Calculated properties

When the Ga_Al-Zn_Al complex in α-alumina (space group #167) (charge 0, spin 1/2, about C1 symmetry, nucleus: Al with 6 O at 1.83 to 1.98 Å, 1.88 Å from the atom with the most spin) is calculated with PBEsol on HSE06 geometries (remark: HSE06, which gave the structure, may spread the hole too far), the aluminum-27 nuclear quadrupole coupling eQV_zz/h is -2.13 MHz and the net spin within the atom's Voronoi cell is -0.002 electrons.
When a Ti_Zn center in ordered ZnSe0.25S0.75 (space group #215) (an ordered alloy, with the pure elements as reservoirs) is calculated with r²SCAN with HSE06 band edges (remark: not checked against measurements), the formation energy (E_F = E_g/2) is -0.24 eV and the equilibrium charge state for a mid-gap Fermi level is 1 e.
When an N atom (bonded to 2 C and Ta; one of 3 alike) of intact adsorbed Ta(NMe2)5 on bare m-HfO2(-111) surface (coverage 0.76 per nm²) is calculated with r²SCAN ΔSCF on r²SCAN+rVV10 geometries (remark: its lab check passed, but had no case like this; partly dissociated, with a bond stretched by over 18%), the binding energy E_b of the nitrogen 1s level with respect to the vacuum level of the surface without adsorbates (calibrated to one measured line) is 403.29 eV.
We ran HSE06-D3//r²SCAN+rVV10 on NO on the GaN(0001) surface with 3/4 ML NH2 and 1/4 ML NH3 on the top Ga atoms (coverage 0.95 per nm², intact) (remark: not checked against measurements; the slab has an unscreened polarization field) and found that its E_ads (negative for stable adsorption) is -0.13 eV.
We ran GGA-PBEsol on the band of the symmetric N-C stretch of CH3 bonded to N (3 modes per cell) at the reacting site before the step O-Mo(NMe2)3* → O-MoH(NMe2)2* + MeN=CH2 (earlier: Mo(NMe2)4 binds at O-H and loses NMe2 as HNMe2) on hydroxylated α-cristobalite SiO2(101) (single silanols, 4.9 OH/nm²) (1.6 nm² cell) (remark: not checked against measurements; rough, from few k-points) and found that its sum of the two in-plane components of the infrared intensity per cell is 160 km/mol.
When an O_i center in ordered Hf0.5Zr0.5O2 (space group #7) (polar orthorhombic phase, Hf and Zr in alternate (001) planes, charge -2, C1 symmetry, local vibrational mode: the only one) is calculated with RPBE at r²SCAN's lattice (remark: its lab check passed, but had no case like this; may lie within the host's longitudinal optical band), the harmonic wavenumber is 795 cm⁻¹.
We ran PBEsol ΔSCF on r²SCAN+rVV10 geometries on an N atom (in C4H10N; bonded to 2 C, and to Zr of the surface) of reacted Ta(NtBu)(NEt2)3 (split into C12H29N3Ta (on O and Zr) and C4H10N (on Zr)) on bare monoclinic ZrO2(-111) (coverage 0.56 per nm²) (remark: not checked against measurements; other products may be lower) and found that its ΔBE N 1s (ref. N bonded to 2 C and Ta in gaseous Ta(NtBu)(NEt2)3) is -0.68 eV.
When Ga at the Σ17 (530)[001] symmetric tilt grain boundary in bcc Mo (substituting for Mo 0.5 Å from the boundary plane, one solute atom per 0.87 nm²) is calculated with r2SCAN meta-GGA (remark: this method missed its lab check), the segregation energy relative to a substitutional site in bulk Mo (negative = favorable segregation) is -0.47 eV.
We ran r²SCAN+rVV10 on the ligand transfer Cl* + Hacnac → acnac* + HCl (acnac = 4-iminopent-2-en-2-olate), which hands acnac to a top Cu atom (originally bonded to 3 Cl) on CuCl(110) (1.60 nm² cell) (remark: other bonds change too; the whole slab distorted, so it may not be the real surface) and found that its ZPE correction to E_ads before reaction is 0.03 eV.
When a Cu_Al center in NbAl3 (niobium trialuminide) (space group #139) (the lowest of the inequivalent sites, rich limits set by the pure elements or spontaneous vacancies, ignoring other compounds) is calculated with RPBE on r²SCAN geometries (remark: not checked against measurements), the solution energy of Cu under Nb-rich conditions, relative to bulk Cu is -0.04 eV and the solution energy of Cu under Al-rich conditions, relative to bulk Cu is 0.52 eV.
When Mn on Al's site in wurtzite AlN (space group P63mc) (neutral, 4 unpaired electrons) is calculated with r²SCAN + T-matrix (remark: not checked against measurements; leaves out scattering by the defect's spin or reorientation), the first (lowest) phonon-scattering resonance frequency, from phase shifts, whether sharp or broad is 5.3 THz.
We ran r2SCAN meta-GGA on an O atom (bonded to 2 Ga and 1 Zn; 3.43 Å from the defect) at interstitial H (charge -1; as H on metal; nearest metals Zn at 1.7 Å, In at 1.8 Å, Ga at 2.8 Å, Ga at 2.9 Å and Ga at 3.4 Å) in non-crystalline In–Ga–Zn oxide with [In]:[Ga]:[Zn] = 1:4:1 (remark: such values missed their lab check; a learned potential made the glass; usually not the lowest form at this charge) and found that its ¹⁷O quadrupole coupling constant (C_Q) is 5.26 MHz and its quadrupolar asymmetry parameter η_Q is 0.34.
When a Si vacancy near the interface of pseudomorphic Si on Si0.75Ge0.25(001) (7.4 Å into the Si from interface 1, at a site bonded to 4 Si) is calculated with TASK (remark: one site in one model; shallow levels aren't counted), the q(E_F = E_VBM), Si0.75Ge0.25 is 0.00 e and the q (E_F at Si0.75Ge0.25 CBM) is -2 e.
When the complex formed by a Mg-for-Si substitution and a vanadium-for-Si substitution in 4H-silicon carbide (space group #186) (4H polytype, charge -2, spin 1/2, on the quasi-cubic site of Si and the quasi-cubic site of Si, about C1 symmetry, nucleus: Si with 4 C at 1.86 to 1.89 Å, 3.07 Å from the atom with the most spin, mean of 2 alike) is calculated with r²SCAN on HSE06 geometries, the net spin within the atom's Voronoi cell is 0.011 electrons.
We ran rev-vdW-DF2 on Zr/RuAl(110) (single adatom, bare surface) (remark: the same calculation in r2SCAN+rVV10 missed its lab check on metal adatoms) and found that its ΔE_ads from the free atom (negative = exothermic) is -7.038 eV.
When one adsorbed gold atom at a step with a triangular microfacet (B type) on the (111) surface of silver is calculated with GGA-PBEsol (remark: the same calculation in r2SCAN+rVV10 missed its lab check on metal adatoms), the adatom adsorption energy at the lower step edge, referenced to the isolated atom (negative if bound) is -3.617 eV.
We ran r²SCAN+rVV10 on rutile TiO2 with 2 Ti replaced by Y and 1 oxygen vacancy in a supercell of 8 formula units (lowest arrangement found, (101) film clamped to the lattice of SnO2, space group P1, the ideal rutile cell's axes) (remark: not checked against measurements; the film keeps a shear from its dopants' order) and found that its cell parameter a is 4.769 Å, its lattice parameter b is 4.756 Å and its c lattice parameter is 3.140 Å.
When the Zn_Si-Cr_i complex in diamond cubic silicon (charge -1, spin 5/2, about C3v symmetry, nucleus: Si with 3 Si at 2.34 to 2.38 Å, 1 Zn at 2.45 Å and 1 Cr at 2.68 Å, 2.68 Å from the atom with the most spin, mean of 3 alike) is calculated with HSE06 hybrid DFT, the net spin within the atom's Voronoi cell is 0.051 electrons, the integrated s spin density inside the atomic PAW sphere is -0.002 electrons, the spin-up minus spin-down p occupation in the atom's PAW sphere is 0.005 electrons and the integrated d spin density inside the atomic PAW sphere is 0.004 electrons.
We ran harmonic transition-state theory on r²SCAN+rVV10//rev-vdW-DF2 on the reaction Ni(EtCp)2* → Ni(EtCp)* + (EtCp)* on Ni/Si-terminated NiSi(111) precovered with 3.9 I per nm² (1.54 nm² cell) (remark: the same calculation in rev-vdW-DF2 missed its lab check on clean surfaces' barriers; the barrier may be too high, as the path starts above the reactants' lowest state; may be too fast, as any rise to the separated fragments isn't counted) and found that its log10 k_fwd (s⁻¹) at 200 °C is -0.4, its log10 k_fwd (s⁻¹) at 300 °C is 1.8 and its log10 k_fwd (s⁻¹) at 400 °C is 3.4.
When an O atom (bonded to 3 In and 1 Ga; 3.07 Å from the defect) at an O vacancy holding one H (charge +1; as H on metal; the missing O was bonded to 3 In; nearest metals In at 1.9 Å, In at 2.1 Å, In at 2.3 Å, In at 3.1 Å and Ga at 3.3 Å) in non-crystalline In–Ga–Zn oxide with [In]:[Ga]:[Zn] = 2:1:1 is calculated with r2SCAN meta-GGA (remark: not checked against measurements; a learned potential made the glass; without the cell's charged background, about 0.2 eV higher per unit of positive charge; with the core hole its sign may differ), the O 1s XPS binding energy shift (initial-state approximation) referenced to the mean of all O sites in the defect-free film is 0.23 eV and the O 1s binding energy shift without final-state effects, relative to the same atom in the absence of the defect is 0.03 eV.
We ran r²SCAN with HSE06 band edges on a Mg_i center in Aurivillius-phase strontium bismuth tantalate (space group #36) (remark: a lower state may be missing; the host's gap is unsure; the carriers probably lie mostly on the host's atoms) and found that its trap level E_t − E_v (2+/0) is 3.70 eV and its trap depth E_c − E_t (2+/0) is 0.07 eV.
When a Zn atom (bonded to 4 O; 3.93 Å from the defect) at an O vacancy (charge 0; the missing O was bonded to 2 Ga and 1 Zn; nearest metals Ga at 1.4 Å, Ga at 1.7 Å, Zn at 2.3 Å, Ga at 3.1 Å and Ga at 3.1 Å) in amorphous Ga-Zn oxide (Ga:Zn = 2:1) is calculated with LAK on r²SCAN geometries (remark: such values missed their lab check; a learned potential made the glass), the nuclear quadrupole coupling constant C_Q of ⁶⁷Zn is 21.3 MHz.
We ran r2SCAN meta-GGA on the N_O-Sr_La complex in rhombohedral lanthanum aluminate (space group #167) (charge +2, C1 symmetry) and found that its average N–O bond length over 2 bonds to the defect N is 1.485 Å and its total spin moment m_spin is 0 Bohr magnetons.
When the aqueous oxidation of the Si-H bond of SiH2(CH3)-H (a cluster model of hydrogen-rich SiC or SiCO) by HO2⁻ (3 further explicit waters, etchant at 1 mol/L, multistep oxidation) is calculated with LC-ωPBE-D3(BJ)/SMD//B3LYP-D4 (remark: this method missed its lab check), the Gibbs energy change ΔG for forming the prereaction complex from the separated reactants at 25 °C is 18.0 kJ/mol, the Gibbs free energy of the first transition state (Si-O bond formation) relative to the separated reactants at 25 °C is 43.2 kJ/mol, the free energy ΔG of the reaction intermediate referenced to infinitely separated reactants (adduct, 25 °C) is 35.8 kJ/mol, the relative Gibbs energy of TS2 at 25 °C (forming H-O, breaking Si-H and O-O, transferring H, separated reactants = 0) is 108.7 kJ/mol and the Gibbs energy ΔG of the post-reactive complex relative to the reactants at infinite separation (25 °C) is -425.5 kJ/mol.